{"formula": "Ra₃Bi₄O₁₂", "sg": "Im3̄m", "xc": "r2SCAN", "magnetization M [Bohr magnetons per atom]": 0.0}
{"formula": "Zn₂P₂S₆", "sg": "C2/m", "xc": "HSE06", "magnetization M [Bohr magnetons per atom]": 0.0}